First-principles data

According to r²SCAN, ordered Sr0.5Ca0.5S (P4/nmm, No. 129) has a theoretical band gap of 2.86 eV.

According to r2SCAN+rVV10, CrRuTe3 (C2/m, No. 12) has an energy of formation of -0.29 eV/atom.

At the r²SCAN level, O4SiV2 (Pnma, No. 62) shows a bulk modulus of 144 GPa.

At the r²SCAN level, MgO4Y2 (P4/mmm, No. 123) shows a volume of 13.6 Å³/atom.

At the r2SCAN+rVV10 level, GeS4 (P21, No. 4) shows an energy of formation of -0.23 eV/atom.

According to r²SCAN, Co2Th (P4332, No. 212) has a density of 10.53 g/cm³, an energy above competing phases of 126 meV/atom, a cohesive energy of 5.13 eV/atom and a states at Fermi level of 0.77 per eV per atom.

According to r2SCAN+DMFT at 600 K with a fixed double counting, paramagnetic, Fe13Pt3 (Amm2, No. 38) has a paramagnet's gap by DMFT of 0.0 eV, a largest instantaneous local moment along one axis by DMFT of 2.60 μB and a paramagnet's largest lasting local moment along one axis by DMFT of 2.26 μB.

At the HSE level, BeMg3O4 (P1, No. 1) shows a theoretical band gap of 6.23 eV.

At the r²SCAN level, Ag2IrO6W (P-1, No. 2) shows a volume of 14.5 Å³/atom.

According to r2SCAN+rVV10, Ag2Zn3SiAs4 (Pmma) has an energy of formation of -0.12 eV/atom.

At the the RPA on the bulk modulus (on r2SCAN's orbitals) level, F3Y (Cmcm, No. 63) shows a bulk modulus by the RPA of 121 GPa.

According to PBEsol+DMFT at 600 K with a fixed double counting, paramagnetic, FeMn3Sc2 (Cmcm, No. 63) (double counting: fixed, bands: pbesol, kelvin: 600) has a paramagnet's gap by DMFT of 0.0 eV, a paramagnet's largest lasting local moment along one axis by DMFT of 2.12 μB and a largest instantaneous local moment along one axis by DMFT of 2.85 μB.

At the r2SCAN+D4 level, As2Bi4Te3 (P-3m1, No. 164) shows a bulk modulus of 36 GPa.

At the r²SCAN level, MoN2 (R3m) shows a volume of 12.5 Å³/atom.

At the r²SCAN level, BaSe4SnZn (I222, No. 23) shows a net moment of 0.00 μB/atom.

At the HSE level, MnTi2O6 (Pbcn) shows an energy of formation of -2.64 eV/atom.

At the r2SCAN+U level, FeGeMgO6V (P1, No. 1) shows a net moment of 0.00 μB/atom.

According to r²SCAN, BBe4NO4 (Cmc21, No. 36) has a shear modulus of 198 GPa and a Young's modulus of 472 GPa.

At the r²SCAN level, FeGeSn2 (Cmcm, No. 63) shows a largest atomic moment of 2.20 μB, a magnetisation of 0.00 T, a size of the spin polarisation at Fermi level of 0.00 % and a lead of parallel spins over the best other order of -90 meV per magnetic atom.

According to r2SCAN+rVV10, Zr2AlSb2 (P4/nmm) has an energy of formation of -0.57 eV/atom.

According to r²SCAN, Ni5Pd4 (I4/mmm, No. 139) has a net moment of 0.61 μB/atom.

According to r2SCAN+rVV10, ordered GaSb0.5As1.5 (P-3m1, No. 164) has a density of 6.59 g/cm³, an energy above competing phases of 267 meV/atom, a cohesive energy of 3.04 eV/atom and a states at Fermi level of 0.32 per eV per atom.

According to r2SCAN+rVV10, CN2OZn2 (P4/nmm, No. 129) has a net moment of 0.00 μB/atom.

According to r²SCAN, AlAsTeZn (R3m, No. 160) has an energy of formation of -0.55 eV/atom.